First-principles data

When the (001) surface of HfTe2 (Fd-3m) (14.1 Å film) is calculated with r2SCAN meta-GGA, the valence band maximum below the vacuum level is 5.2 eV.